First-principles data

crystal; symmetry; system; theory; remark; result
Ru5Si3; Pbam; r2SCAN structure, axes c < a < b; LAK; -; "ρλ along the a axis at constant λ 20.3 ×10⁻¹⁶ Ω m²; ρλ along the b axis at constant λ 25.4 ×10⁻¹⁶ Ω m²; c-axis ρ₀λ figure of merit in the constant-mean-free-path approximation 10.2 ×10⁻¹⁶ Ω m²; resistivity times electron mean free path (same λ for all states, from the directional mean of the conductivity) 16.1 ×10⁻¹⁶ Ω m²"
*Al(C₂H₅)₃Cl + *Ti(CH₃)Cl₂ → *Al(C₂H₅)₂Cl + *Ti(C₂H₅)(CH₃)Cl₂ on Al-terminated Al₃Ti(110); -; -; rev-vdW-DF2; "the saddle is only one stage's, and another may be higher; the barrier may be too low, as DFT didn't follow the whole path; DFT didn't follow the whole path"; "d_TS(Al-C), breaking bond 2.54 Å; C-Ti bond length in the transition state (forming bond) 2.30 Å; magnitude of the imaginary vibrational wavenumber at the saddle point, slab kept rigid 34 cm^-1; total net Bader charge of the adsorbed species in the TS geometry -1.69 e; ZPVE correction to the forward barrier height 0.02 eV"
gaseous RhBr; -; -; ωB97M-V//PBE0-D3(BJ); spin-orbit coupling is treated only roughly; E(BS singlet) − E(triplet) 26.7 kJ/mol
amorphous phase of In-Ga-Zn-O with 2:3:1 cation stoichiometry; -; "O atom (bonded to 1 In and 2 Ga; 3.78 Å from the defect) at interstitial H (charge -1; as H on metal; nearest metals Zn at 1.6 Å, Ga at 2.6 Å, Ga at 2.7 Å, Ga at 3.1 Å and Ga at 3.1 Å)"; LAK on r2SCAN geometries; "such values missed their lab check; a learned potential made the glass; usually not the lowest form at this charge"; ¹⁷O quadrupolar coupling constant C_Q 5.43 MHz
La,Nb-codoped polar orthorhombic HfO₂ (Pca2₁) with 6.25% La and 6.25% Nb on the cation sites; -; unstressed, a single quasi-random Hf₂₈La₂Nb₂O₆₄ supercell, uniform P reversal in which polar and spacer layers trade places; DFT (PBEsol); not checked against measurements; "relative energy of the reversed state (initial state = 0, dopants not redistributed) -2.5 meV per formula unit; spontaneous polarisation along c, taken as half the switched charge 52.6 μC/cm2"
stepped 4H-SiC(0001̄) surface with bilayer steps, H-terminated except at the reaction site; -; reaction SiH3* → SiH3(g) (desorption of a radical) at a surface Si atom at a step's edge, adjacent Si-H group, surface supercell of 2.62 nm²; RPBE//r2SCAN+rVV10; not checked against measurements; desorption energy, ΔE_des 2.50 eV
amorphous Si3N4 with 4.3 NH2 and 4.3 NH per nm²; -; reaction N-H* + WF6 → N-WF5* + HF, 1.16 nm² cell, gas at 10 Pa; transition-state theory on rev-vdW-DF2//r2SCAN+rVV10; "this method missed its lab check on sticking probabilities; its edge-sharing tetrahedra may be unusually reactive; one patch of a glass that a learned potential made; the adsorbed molecule has a nearly broken bond; the saddle may be that of another motion; the slab has a lower form"; "log10 of the site-normalized net reaction rate in s⁻¹ at 150 °C, with competing channels neglected 3.8; log10 of the site-normalized net reaction rate in s⁻¹ at 250 °C, with competing channels neglected 3.4; log10 of the site-normalized net reaction rate in s⁻¹ at 350 °C, with competing channels neglected 3.0; log10 of the site-normalized net reaction rate in s⁻¹ at 450 °C, with competing channels neglected 2.8"
Si2N2O; Cmc21; vacancy of N next to a vacancy of Si, charge +1, spin 1, about C1 symmetry, nucleus: Si with 1 O at 1.62 Å and 3 N at 1.72 to 1.74 Å, 1.72 Å from the atom with the most spin, mean of 2 alike; HSE06 hybrid DFT; the isotropic part lacks core polarization; "isotropic ²⁹Si hyperfine parameter A_iso 15.7 MHz; ²⁹Si anisotropic HFCC A_aniso (A∥ = A_iso + 2A_aniso) -0.30 MHz"
[Au(C₆H₅N₃)(H₂O)₃]³⁺(aq); -; "square planar, singlet, ligand bound by 1 ring N, protonated at ring N; ligand, in any protonation state: benzotriazole"; ωB97M-V/SMD//B3LYP-D4 with 12 explicit outer waters; -; total outer-water charge (IAO) 0.96 e
hydrolysis of the Si–C bond of Si(OH)F₂-CH₃ (a low-k organosilicate cluster model) in aqueous solution; -; neat H₂O, 3 added explicit H₂O, associative route other than the lowest-lying one located; PBE0-D3(BJ)/SMD//B3LYP-D4; this method missed its lab check; activation free energy at 25 °C (largest rise from the reactants or any earlier minimum) 159.5 kJ/mol
F occupying the oxygen site in underdense a-InGaZnO₄ (ρ = 5.24 g cm⁻³); -; O site, first shell in the undefected cell: 2 Zn at 1.99, 2.00 Å + 2 In at 2.05, 2.16 Å; DD-PBE0; "a learned potential made the glass; not checked against measurements; one site in one model"; "reaction energy ΔE for V_O (charge 0) + ½F₂ → filled site (charge +1) with E_F at the conduction band minimum (negative if favourable) -3.34 eV; reaction energy ΔE for V_O (charge +2) + ½F₂ → filled site (charge +1) with E_F at the conduction band minimum (negative if favourable) -4.89 eV"
cyclo[CH(SiCl3)CHCHCHCH] adsorbed on Si-terminated NbSi2(10-12); -; -; optB88-vdW//rev-vdW-DF2; the same calculation in rev-vdW-DF2 missed its lab check; "surface binding energy of the adsorbate, E_b (negative if bound) -1.38 eV; formation energy with HCl(g), SiH₄(g), CH₄(g) and H₂(g) as reference species 1.94 eV"
Al-O bond-breaking reaction in wet etching of Al silicate by aqueous HF (cluster model Al(OH)₂(H₂O)-OSi(OH)₃); -; microsolvated by 3 extra waters, 1 mol/L etchant, metal binds the entering ligand first; ωB97M-V/C-PCM//B3LYP-D4; "this method missed its lab check; includes the metal's uptake of water; the metal may hold too few waters; forms with a further bridge, which can be much lower, were left out"; "ΔG of the reactant complex vs. separated reactants (25 °C) -12.3 kJ/mol; first transition-state free energy with respect to infinitely separated reactants (aluminum–fluorine bond formation and hydrogen transfer, 25 °C) 8.3 kJ/mol; Gibbs free energy at 25 °C of intermediate Int1 (after the metal binds a new ligand other than water, before bond cleavage) referenced to the infinitely separated reactants -54.0 kJ/mol; ΔG‡(TS2, H transfer) measured from the separated reactants at 25 °C -18.7 kJ/mol; free energy of intermediate 2, with the bond unbroken and a new non-aqua ligand on the metal centre, relative to the isolated reactants at 25 °C -30.2 kJ/mol; Gibbs energy ΔG of the Al–O bond-breaking transition state TS3 at 25 °C referenced to infinitely separated reactants -8.9 kJ/mol"
Cl-covered Cu(110) at a coverage of 8.4 Cl atoms/nm², starting from the clean surface; -; removal of one surface atom as Cu(g), 0.72 nm² supercell; rev-vdW-DF2//r2SCAN+rVV10; "not checked against measurements; an upper bound"; energy required for removal at the least strongly held site found, any ligands being taken from the surface 3.69 eV
c-indium sesquioxide; -; Al_{In}, most stable geometry for each charge state; r2SCAN meta-GGA; not checked against measurements; "relaxation volume of the defect with charge +1, electron chemical potential at the VBM -10.1 Å³; relaxation volume of the defect with charge +1, electron chemical potential at the CBM -4.7 Å³"
anti-aligned bilayer SnSe₂ under interlayer sliding (initial stacking AbC AcB, final stacking AbC BaC); -; 4 GPa pressure applied perpendicular to the layers, first letter is the lowest site, anion sites in capitals; rev-vdW-DF2; "not checked against measurements; sensitive to the choice of valence shells"; "shear domain wall energy (Frenkel-Kontorova model) 1.279 eV/nm; tensile DW energy (FK model) 2.071 eV/nm; tensile DW width (FK model) 2.94 nm"
amorphous phase of In-Ga-Zn-O with 2:1:2 cation stoichiometry; -; "O atom (bonded to 3 In; 3.43 Å from the defect) at an O vacancy (charge 0; the missing O was bonded to 1 In, 1 Ga and 1 Zn; nearest metals Ga at 1.5 Å, Zn at 1.6 Å, In at 2.2 Å, Zn at 3.3 Å and Zn at 3.4 Å)"; r2SCAN meta-GGA; "not checked against measurements; a learned potential made the glass; with the core hole its sign may differ"; "O 1s XPS binding energy shift (initial-state approximation) referenced to the mean of all O sites in the defect-free film -0.59 eV; initial-state contribution to the O 1s binding energy shift, referenced to the same atom with no defect present 0.10 eV"
polar orthorhombic (Pca21) ZrO2 with Sn on 6.25% of the cation sites; -; stress-free, one quasi-random Zr30Sn2O64 cell; HSE06 hybrid DFT; not checked against measurements; "Hill-averaged bulk modulus 179 GPa; Hill shear modulus, G_H 102 GPa"
dissociative electron ionisation of isolated Sc(NH₂)₂ (products: Sc(NH₂), NH₂⁺, 2 e⁻); -; -; CCSD(T)//ωB97X-D3(BJ); "not checked against measurements; spin-contaminated"; thermochemical reaction threshold ΔE(0 K) 14.97 eV
dissociative electron attachment to gas-phase Mo(CO)₃(NH₃) producing Mo(CO)₃⁻ and NH₃; -; -; r2SCAN-D4//ωB97X-D3(BJ); not checked against measurements; thermochemical reaction threshold ΔE(0 K) -0.07 eV
atomic oxygen occupying a subsurface interstice of aluminum/cobalt-terminated CoAl(110); -; 1.5 O nm⁻², minimum-energy subsurface site no deeper than 2.15 Å; rev-vdW-DF2; -; "Δz of O from the topmost clean-surface atoms (positive outward) -0.84 Å; d_min(O–Al) 1.83 Å; d_min(O–Co) 1.98 Å; net Bader charge of O -1.48 e"
TiI₄ on p(2×2)-O/Ir(111), 0.25 ML O in fcc hollows; -; molecular adsorbate, areal density 0.98 nm⁻²; r2SCAN+rVV10; "at best metastable, as a reacted form is lower in r2SCAN+rVV10; a bond of the surface opens"; "closest bonding distance of adsorbate I to surface Ir 2.65 Å; closest bonding distance of adsorbate Ti to surface Ir 2.83 Å; closest bonding distance of adsorbate Ti to surface O 1.73 Å; largest adsorption-induced change in I-Ti bond length 0.432 Å"
the reaction MoO(NH2)Cl3* → MoO(HCl)(NH)Cl2* on Mo/N-terminated β-Mo2N(001); -; -; optB88-vdW//rev-vdW-DF2; "the same calculation in rev-vdW-DF2 missed its lab check; only an estimate, as no saddle converged"; transition-state energy relative to the adsorbed reactant 1.51 eV
clean Si(001)-(2×1) with one subsurface Sn atom just below the reaction site; -; reaction SiH4(g) → SiH3* + H* (dissociative adsorption) at the two atoms of one dimer (bare Si and bare Si), 2.36 nm² supercell; r2SCAN+rVV10; -; "d(Si–Si) at the TS (bond formed) 2.80 Å; R(H-Si) in the transition-state geometry, new bond 1.59 Å; d(Si–H) at the TS (bond cleaved) 1.73 Å; lower limit of the transition-state imaginary frequency 181 cm^-1"